Computed values

| compound | symmetry | system | expt. | functional | remark | result |
|---|---|---|---|---|---|---|
| hexagonal Li2NbVSe4 | P-6m2, no. 187 | - | - | vdW-DF3-opt1 | - | hole mass (harmonic mean over directions) 0.974 m_e |
| GaAl3B2P6 | C2 | As substituting for P (next to 2 Al and 2 B), 1 in 18 | - | r²SCAN | - | lattice constant a 5.119 Å; lattice constant b 16.02 Å; lattice constant c 5.126 Å; mean distance from the doped site to its 4 nearest neighbours 2.290 Å; change in volume per atom 0.821 % |
| Pd7Cu4In | P-1 | (001) surface, 19.8 Å film | - | SevenNet-0 (machine-learned potential) | - | surface energy 1.42 J/m2 |
| tetragonal MgBi2O6 | P42/mnm, no. 136 | P_Bi center, 1-in-8 replacement | - | r2SCAN+D3(BJ) | - | substitution energy -2.37 eV |
| Ba2CaIn2Sb4 | C2/m | (010) surface, 10.2 Å film | - | N12 | - | calculated band gap 0.00 eV |
| PdNiSn | - | (010)-oriented film, approximately 9 Å thick, indexed in the ordered unit cell, with Ag on the outermost Pd sites | - | vdW-DF-cx | - | work function 4.28 eV |
| hexagonal Zr2Sn | P63/mmc, no. 194 | (10-10) surface, film 8.7 angstroms in thickness | - | LDA | doubtful: it includes the strain energy of another functional's geometry | surface energy 1.95 J/m2 |
| orthorhombic MnTe2 | Cmcm, no. 63 | Al_Mn center, 1-in-8 replacement | - | MACE-MPA-0 (machine-learned potential) | doubtful: it includes the strain energy of another functional's geometry | substitution energy 0.00 eV |
| marcasite-type RuN2 | - | Ni_Ru center, 1-in-8 replacement | - | LDA | - | density of states within about 0.4 eV of the Fermi level 0.472 states/eV per atom |
| monoclinic Ba2SiSe5 | Cm, no. 8 | - | - | PBEsol | - | hole mass (harmonic mean over directions) 0.694 m_e |
| triclinic Au3Sn3Bi2Sb | P1, no. 1 | - | - | vdW-DF2 | doubtful: it includes the strain energy of another functional's geometry | energy of formation 0.13 eV/atom |
| tetragonal TiV | P4/nmm, no. 129 | (001) surface, film 19.3 angstroms in thickness | - | PBEsol | - | density of states within about 0.2 eV of the Fermi level 1.573 states/eV per atom |
| tetragonal TiZn | P4/mmm, no. 123 | - | - | vdW-DF3-opt1 | - | density of states within about 0.4 eV of the Fermi level 1.026 states/eV per atom |
| orthorhombic HfCoSi | Pnma, no. 62 | (010) surface, film 5.7 angstroms in thickness | - | r²SCAN | - | mean distance to the nearest neighbour 2.418 Å; distance between the film's outermost nuclei 4.002 Å; shortest distance between two atoms 2.296 Å |
| cubic MgNbCo2 | Fm-3m, no. 225 | (110) surface, film 10.6 angstroms in thickness | - | HISS | doubtful | work function 4.41 eV |
| rhombohedral SrSnO3 | R-3c, no. 167 | - | SrSnO3 (orthorhombic, Pnma): optical gap = 3.88 eV (powder, UV-Vis reflectance) | HSE06 | - | calculated band gap 3.54 eV |
| orthorhombic RbKAuSb | Amm2, no. 38 | - | - | r²SCAN | - | lattice constant a 6.778 Å; lattice constant b 10.76 Å; lattice constant c 7.920 Å |
| orthorhombic Sr2Ir2CuSi3 | Amm2, no. 38 | O_i⁰ center, 32-atom supercell, elemental reference states | - | PBEsol | - | defect formation energy -3.39 eV |
| hexagonal Y3Ni2AuIn3 | P-62m, no. 189 | (10-10) surface, film 6.5 angstroms in thickness | - | PBEsol | - | surface energy 1.48 J/m2 |
| TlGaF6 | R-3 | Al substituting for Ga, 1 in 4 | - | DD-PBE0 | - | calculated widest gap near the Fermi level 7.416 eV; calculated gap between filled and empty levels 7.416 eV |
| cubic Ba3Pd4Zn4 | I-43m, no. 217 | (001) surface, film 7.9 angstroms in thickness | - | r2SCAN+SOC | - | calculated band gap 0.00 eV |
| cubic AuAgSb | F-43m, no. 216 | (110) surface, film 4.5 angstroms in thickness | - | optB88-vdW | - | density of states within about 0.2 eV of the Fermi level 0.535 states/eV per atom |
| rhombohedral Cr2GaN | R3m, no. 160 | (11-20) surface, film 8.5 angstroms in thickness | - | GAM | doubtful | calculated band gap 0.00 eV |
| ZrFeZn4 | F-43m | neutral Zr vacancy, 24-atom cell | - | TM | doubtful: the cell isn't fully relaxed | net spin moment of the cell 4.334 μB; largest spin moment on one atom 2.013 μB |
| orthorhombic Ca3Pt2Rh2Ge4 | Immm, no. 71 | - | - | LDA | - | density of states within about 0.4 eV of the Fermi level 0.411 states/eV per atom |
| rhombohedral Ba2Pd3In | R-3m, no. 166 | Pd_In⁰ center, supercell of 24 atoms | - | PBEsol | - | density of states within about 0.4 eV of the Fermi level 0.410 states/eV per atom |
| tetragonal CsRbNbCl4Br2 | I-4m2, no. 119 | - | - | r²SCAN | - | transverse speed of sound in a polycrystal 1.390 km/s; elastic Debye temperature 146.2 K |
| triclinic Zn2HgS3 | P1, no. 1 | - | - | PET-MAD-S 1.6+D3(BJ) (machine-learned potential) | - | energy of formation -0.65 eV/atom |
| GaBr2 | - | (001)-oriented film, ~10 Å thick, outermost Br replaced by I | - | LDA | - | ionization energy 6.49 eV |
| cubic ordered Zr0.5Ti0.5Zn2 | F-43m, no. 216 | V_Zn⁰ center, supercell of 24 atoms | - | v2-sregTM | doubtful | net spin moment of the cell 8.793 μB |
| triclinic RbCdInIBr5 | P1, no. 1 | - | - | PBEsol | - | calculated band gap 2.42 eV |
| CaC6 | P63/mmc | Zr substituting for Ca, 1 in 8 | - | r²SCAN | doubtful | substitution energy 1.25 eV |